Simulation summary

[HSE] orthorhombic As1 Pr1 Te1 [Pnma, orthorhombic] (remark: 4f levels left out): calculated smallest direct gap = 0.45 eV